Calculated properties

[rev-vdW-DF2] scission of surface-bound CCC(C)O into surface-bound CCO and C2 on Mo(110) (remark: this method missed its lab check): ETS − EIS, with the adsorbed reactant as initial state = 0.48 eV
[r2SCAN+rVV10//rev-vdW-DF2] reaction Ru(MeCp)2* → Ru(MeCp)* + (MeCp)* on Ru(0001) (remark: the same calculation in rev-vdW-DF2 missed its lab check; the saddle is mainly another motion than the bond's breaking): ETS − EIS, with the adsorbed reactant as initial state = 1.26 eV, transition-state level on the energy profile, with the gas-phase reactant as zero = -0.37 eV
[RPBE//rev-vdW-DF2] reaction Ir(MeCp)(chd)* → Ir(cyclo[C(CH2)CHCHCHCH])(chd)* + H* on Ir(111) precovered with 5.6 NH per nm², 1.61 nm² cell, chd: 1,3-cyclohexadiene (remark: the layer has a lower arrangement that the search missed; the barrier may be too high, as the path starts above the reactants' lowest state; the search may have missed a lower arrangement of the layer; the reactant is unbound in this method, so this means little): ETS − EIS, with the adsorbed reactant as initial state = 1.35 eV
[rev-vdW-DF2] the reaction Rh(CH2CHCHCH2)(Cp)* → Rh(CH2CHCCH2)(Cp)* + H* on Rh(111) (remark: this method missed its lab check): ETS − EIS, with the adsorbed reactant as initial state = 0.65 eV, transition-state level on the energy profile, with the gas-phase reactant as zero = -2.18 eV